Task: estimate the DFT-PBEsol result for hexagonal Ga2Ag4ZrSc (P-6m2).
Answer: elastic modulus C33 202.7 GPa, elastic modulus C44 32.96 GPa, Poisson's ratio νH in the Hill approximation 0.324, vL (polycrystal) 4.477 km s⁻¹, transverse wave speed cT in a polycrystalline solid 2.286 km s⁻¹ and θD from the mean sound velocity 289.6 K

Q: What does DFT-PBEsol give for hexagonal AlAuZr (P6_3mc)?
A: The elastic modulus C33 is 173.6 GPa, the elastic modulus C44 is 82.37 GPa, the direction-averaged ωp is 2.295 eV, the ab-plane unscreened plasma frequency is 2.459 eV, the ħω_p,c is 1.924 eV and the ρ × λ (directional average) is 34.80 10⁻¹⁶ Ω m².

Task: estimate the DFT-PBEsol result for tetragonal MgCaRb2Sb2 (P-4m2).
Answer: elastic modulus C33 31.98 GPa, elastic modulus C44 8.41 GPa, Poisson's ratio νH in the Hill approximation 0.261, vL (polycrystal) 3.181 km s⁻¹, transverse wave speed cT in a polycrystalline solid 1.808 km s⁻¹ and θD from the mean sound velocity 180.9 K

Q: What does DFT-PBEsol give for Ta6CN2 (P-31m)?
A: The elastic modulus C33 is 495.2 GPa, the elastic modulus C44 is 168.4 GPa, the Poisson's ratio νH in the Hill approximation is 0.290, the vL (polycrystal) is 5.601 km s⁻¹, the transverse wave speed cT in a polycrystalline solid is 3.047 km s⁻¹ and the θD from the mean sound velocity is 427.7 K.

Q: What does rVV10 give for trigonal TiZrSe2Te2 (P3m1)?
A: The elastic modulus C33 is 44.13 GPa, the elastic modulus C44 is 12.32 GPa and the Poisson's ratio νH in the Hill approximation is 0.249.

Q: What does DFT-PBEsol give for trigonal Tl2Al2TeSe3 (P3m1)?
A: The elastic modulus C33 is 75.84 GPa, the elastic modulus C44 is 26.56 GPa, the Poisson's ratio νH in the Hill approximation is 0.297, the vL (polycrystal) is 3.361 km s⁻¹, the transverse wave speed cT in a polycrystalline solid is 1.806 km s⁻¹ and the θD from the mean sound velocity is 207.1 K.

Task: estimate the DFT-PBEsol result for EuCa3Zn2 (P4mm).
Answer: elastic modulus C33 42.33 GPa, elastic modulus C44 19.23 GPa, largest local spin magnetic moment μ_spin 6.866 Bohr magnetons, Poisson's ratio νH in the Hill approximation 0.217, vL (polycrystal) 3.659 km s⁻¹ and transverse wave speed cT in a polycrystalline solid 2.199 km s⁻¹

Task: estimate the rVV10 result for trigonal ThMgI6 (P-31m).
Answer: elastic modulus C33 45.40 GPa, elastic modulus C44 3.30 GPa and Poisson's ratio νH in the Hill approximation 0.287

Task: estimate the DFT (r2SCAN) result for tetragonal Al5ZrTi2 (I4/mmm).
Answer: elastic modulus C33 214.2 GPa, elastic modulus C44 106.5 GPa, Poisson's ratio νH in the Hill approximation 0.200, vL (polycrystal) 7.580 km s⁻¹, transverse wave speed cT in a polycrystalline solid 4.642 km s⁻¹ and θD from the mean sound velocity 598.2 K

Task: estimate the DFT-PBEsol result for tetragonal Pt3V2 (I4/mmm).
Answer: elastic modulus C33 439.5 GPa, elastic modulus C44 136.8 GPa, Poisson's ratio νH in the Hill approximation 0.284, vL (polycrystal) 5.249 km s⁻¹, transverse wave speed cT in a polycrystalline solid 2.884 km s⁻¹ and θD from the mean sound velocity 396.9 K

Q: What does DFT-PBEsol give for tetragonal Al3Ir4Ti (I4/mmm)?
A: The elastic modulus C33 is 321.9 GPa, the elastic modulus C44 is 127.0 GPa, the Poisson's ratio νH in the Hill approximation is 0.297, the vL (polycrystal) is 5.446 km s⁻¹, the transverse wave speed cT in a polycrystalline solid is 2.925 km s⁻¹ and the θD from the mean sound velocity is 405.9 K.

Q: What does DFT (LDA) give for MoGeSi (I4mm)?
A: The elastic modulus C33 is 440.6 GPa, the elastic modulus C44 is 180.1 GPa, the Poisson's ratio νH in the Hill approximation is 0.182, the vL (polycrystal) is 7.364 km s⁻¹, the transverse wave speed cT in a polycrystalline solid is 4.589 km s⁻¹ and the θD from the mean sound velocity is 627.8 K.

Q: What does hybrid DFT (HSE06) give for rhombohedral Al4CoRu2 (R-3m)?
A: The elastic modulus C33 is 296.6 GPa, the elastic modulus C44 is 64.99 GPa, the Poisson's ratio νH in the Hill approximation is 0.306, the vL (polycrystal) is 6.608 km s⁻¹, the transverse wave speed cT in a polycrystalline solid is 3.496 km s⁻¹ and the θD from the mean sound velocity is 483.1 K.

Task: estimate the DFT-PBEsol result for hexagonal NiAg2Si (P6_3/mmc).
Answer: elastic modulus C33 137.3 GPa, elastic modulus C44 63.10 GPa, Poisson's ratio νH in the Hill approximation 0.346, vL (polycrystal) 4.791 km s⁻¹, transverse wave speed cT in a polycrystalline solid 2.326 km s⁻¹ and θD from the mean sound velocity 316.7 K

Task: estimate the DFT-PBEsol result for hexagonal Ag3In2Sr (P6/mmm).
Answer: elastic modulus C33 132.2 GPa, elastic modulus C44 30.25 GPa, direction-averaged ωp 5.030 eV, ab-plane unscreened plasma frequency 4.371 eV, ħω_p,c 6.140 eV and ρ × λ (directional average) 14.96 10⁻¹⁶ Ω m²

Q: What does DFT-PBEsol give for Y2Pt3PdAl2 (P3m1)?
A: The elastic modulus C33 is 189.2 GPa, the elastic modulus C44 is 54.82 GPa, the Poisson's ratio νH in the Hill approximation is 0.333, the vL (polycrystal) is 4.398 km s⁻¹, the transverse wave speed cT in a polycrystalline solid is 2.199 km s⁻¹ and the θD from the mean sound velocity is 279.0 K.

Task: estimate the hybrid DFT (HSE06) result for tetragonal InLa2Ge (P4/mmm).
Answer: elastic modulus C33 74.77 GPa, elastic modulus C44 22.44 GPa, Poisson's ratio νH in the Hill approximation 0.299, vL (polycrystal) 3.677 km s⁻¹, transverse wave speed cT in a polycrystalline solid 1.969 km s⁻¹ and θD from the mean sound velocity 215.2 K

Q: What does DFT-PBEsol give for rhombohedral VTaNb2C4 (R-3m)?
A: The elastic modulus C33 is 551.1 GPa, the elastic modulus C44 is 250.8 GPa, the Poisson's ratio νH in the Hill approximation is 0.227, the vL (polycrystal) is 8.130 km s⁻¹, the transverse wave speed cT in a polycrystalline solid is 4.830 km s⁻¹ and the θD from the mean sound velocity is 728.3 K.

Q: What does DFT-PBEsol give for rhombohedral In4Ba3O9 (R-3)?
A: The elastic modulus C33 is 222.5 GPa, the elastic modulus C44 is 30.92 GPa, the Poisson's ratio νH in the Hill approximation is 0.323, the vL (polycrystal) is 5.106 km s⁻¹, the transverse wave speed cT in a polycrystalline solid is 2.613 km s⁻¹ and the θD from the mean sound velocity is 351.1 K.

Q: What does hybrid DFT (HSE06) give for rhombohedral FeV3Ta2 (R-3m)?
A: The elastic modulus C33 is 391.5 GPa, the elastic modulus C44 is 109.5 GPa, the Poisson's ratio νH in the Hill approximation is 0.320, the vL (polycrystal) is 5.785 km s⁻¹, the transverse wave speed cT in a polycrystalline solid is 2.978 km s⁻¹ and the θD from the mean sound velocity is 410.0 K.

Q: What does DFT-PBEsol give for CsLiZnO2 (I-4m2)?
A: The elastic modulus C33 is 86.10 GPa, the elastic modulus C44 is 12.82 GPa, the Poisson's ratio νH in the Hill approximation is 0.285, the vL (polycrystal) is 4.198 km s⁻¹, the transverse wave speed cT in a polycrystalline solid is 2.302 km s⁻¹ and the θD from the mean sound velocity is 311.3 K.

Task: estimate the DFT-PBEsol result for Mg4RhZn (P4/mmm).
Answer: elastic modulus C33 60.87 GPa, elastic modulus C44 60.88 GPa, ab-plane unscreened plasma frequency 5.783 eV, ρ × λ (directional average) 13.85 10⁻¹⁶ Ω m², bulk resistivity × MFP, basal plane 14.99 10⁻¹⁶ Ω m² and product of resistivity and electron mean free path along the c direction 12.02 10⁻¹⁶ Ω m²

Task: estimate the DFT-PBEsol result for PdPtGe (P63mc).
Answer: elastic modulus C33 166.0 GPa, elastic modulus C44 71.26 GPa, direction-averaged ωp 6.215 eV, ab-plane unscreened plasma frequency 6.355 eV, ħω_p,c 5.924 eV and ρ × λ (directional average) 10.94 10⁻¹⁶ Ω m²

Q: What does DFT (r2SCAN) give for CuAu-ordered CuGaS2 (P-4m2)?
A: The elastic modulus C33 is 115.4 GPa, the elastic modulus C44 is 54.45 GPa, the Poisson's ratio νH in the Hill approximation is 0.306, the vL (polycrystal) is 5.593 km s⁻¹, the transverse wave speed cT in a polycrystalline solid is 2.957 km s⁻¹ and the θD from the mean sound velocity is 371.7 K.
In the lab, CuGaS2 (I-42d) shows a Debye temperature of 356 K (limit T to 0 K).

Task: estimate the DFT-PBEsol result for YNi2GeAs (I4mm).
Answer: elastic modulus C33 207.5 GPa, elastic modulus C44 67.56 GPa, Poisson's ratio νH in the Hill approximation 0.309, vL (polycrystal) 5.273 km s⁻¹, transverse wave speed cT in a polycrystalline solid 2.772 km s⁻¹ and θD from the mean sound velocity 369.9 K

Q: What does rVV10 give for HfZrTiTe6 (P312)?
A: The elastic modulus C33 is 44.83 GPa, the elastic modulus C44 is 14.48 GPa and the Poisson's ratio νH in the Hill approximation is 0.244.

Task: estimate the DFT-PBEsol result for Hf4PtAg (P4/mmm).
Answer: elastic modulus C33 165.7 GPa, elastic modulus C44 83.95 GPa, Poisson's ratio νH in the Hill approximation 0.315, vL (polycrystal) 3.916 km s⁻¹, transverse wave speed cT in a polycrystalline solid 2.034 km s⁻¹ and θD from the mean sound velocity 252.1 K

Q: What does DFT-PBEsol give for tetragonal Zn2La3Sr (P4/mmm)?
A: The elastic modulus C33 is 40.02 GPa, the elastic modulus C44 is 21.79 GPa, the direction-averaged ωp is 3.034 eV, the ab-plane unscreened plasma frequency is 3.342 eV, the ρ × λ (directional average) is 15.21 10⁻¹⁶ Ω m² and the bulk resistivity × MFP, basal plane is 13.36 10⁻¹⁶ Ω m².

Q: What does DFT (r2SCAN) give for tetragonal HfBaN2 (P4/nmm)?
A: The elastic modulus C33 is 140.3 GPa, the elastic modulus C44 is 36.17 GPa, the Poisson's ratio νH in the Hill approximation is 0.325, the vL (polycrystal) is 4.671 km s⁻¹, the transverse wave speed cT in a polycrystalline solid is 2.379 km s⁻¹ and the θD from the mean sound velocity is 303.8 K.

Task: estimate the HSE12 result for Ca2CdNSb (P4/mmm).
Answer: elastic modulus C33 134.3 GPa, elastic modulus C44 56.19 GPa, Poisson's ratio νH in the Hill approximation 0.206, vL (polycrystal) 5.155 km s⁻¹, transverse wave speed cT in a polycrystalline solid 3.136 km s⁻¹ and θD from the mean sound velocity 371.2 K

Q: What does DFT-PBEsol give for rhombohedral Cu2Pt3 (R-3m)?
A: The elastic modulus C33 is 355.6 GPa, the elastic modulus C44 is 56.76 GPa, the Poisson's ratio νH in the Hill approximation is 0.342, the vL (polycrystal) is 4.542 km s⁻¹, the transverse wave speed cT in a polycrystalline solid is 2.226 km s⁻¹ and the θD from the mean sound velocity is 310.8 K.

Q: What does DFT-PBEsol give for SrScGa (P4/nmm)?
A: The elastic modulus C33 is 61.14 GPa, the elastic modulus C44 is 18.97 GPa, the Poisson's ratio νH in the Hill approximation is 0.272, the vL (polycrystal) is 4.122 km s⁻¹, the transverse wave speed cT in a polycrystalline solid is 2.307 km s⁻¹ and the θD from the mean sound velocity is 252.8 K.